a learned potential, on a structure that the potential relaxed and DFT didn't run on Y2ZrPt2 (space group R-3) finished: MLIP-relaxed volume (no DFT relaxation) = 22.45 A^3/atom, energy of formation ΔEf from a machine-learned interatomic potential at the geometry optimized with that potential rather than DFT = -0.986 eV per atom, MLIP energy above competing phases (MLIP-relaxed structure, no DFT relaxation) = 63 meV atom⁻¹
r²SCAN+rVV10 run on tetragonal BaHfN2 (space group P4/nmm) finished: D_calc = 8.05 g cm⁻³, cohesive energy Ec = 6.27 eV per atom
r²SCAN+rVV10 run on rhombohedral silicon ditelluride (SiTe2) (space group R3) finished: D_calc = 4.28 g cm⁻³, energy relative to the most stable decomposition products = 45 meV atom⁻¹, cohesive energy Ec = 3.31 eV per atom [measured: SiTe2 (CdI2 type, P-3m1): density 4.39 g/cm³ (pycnometry)]
r²SCAN+rVV10 run on rhombohedral TlSbO3 (space group R3m) finished: formation enthalpy = -1.40 eV per atom
r2SCAN meta-GGA run on orthorhombic BeAlVO4 (space group Pnma) finished: D_calc = 4.13 g cm⁻³, energy relative to the most stable decomposition products = 44 meV atom⁻¹, cohesive energy Ec = 6.29 eV per atom
r2SCAN meta-GGA run on monoclinic LiNi16Ge15 (space group Pm) finished: formation enthalpy = -0.25 eV per atom
r2SCAN meta-GGA run on rhombohedral Sc2Zr2Tl4C3 (space group R-3m), (0001) surface plane finished: specific surface energy = 0.22 J/m²
r2SCAN meta-GGA run on La2OTe2 (space group P21/c) finished: formation enthalpy = -2.48 eV per atom